Crystal & Symmetry & Method & Density of states within about 0.2 eV of the Fermi level [states/eV per atom] & Mean Fermi velocity [10⁵ m/s] & Spin polarisation near the Fermi level [%] & Largest spin moment on one atom [μB] \\
\hline
intermetallic CoNiCu & P3m1, #156 & DFT (PBEsol) & 1.057 & 3.024 & -67.08 & 1.585 \\